* wurtzite-structured AlN(0001) thin film with boron-terminated TiB₂(0001) top and bottom electrodes shorted together, 8 cation planes thick, AlB2-type TiB2 strained to fit the film, abrupt single-domain model, at the interface that the polarization points toward: r2SCAN+rVV10 (remark: not checked against measurements) surface density of contacts between the film's Al and the electrode's B 12.0 per nm², shortest Al(film)–B(electrode) distance 2.23 angstrom, average Al(film)–B(electrode) bond length 2.23 angstrom